an independent-particle absorption spectrum (r²SCAN, shifted to HSE06's gap) predicts that monoclinic NbAgKCsS4 [C2/c, no. 15] (gap: HSE06, wavelength: 589, thickness: 500) has a calculated blueshift of the optical absorption onset from the electronic band gap of 0.09 eV, a real refractive index (589 nm) of 2.29 and a birefringence Δn at 589 nm of 0.140.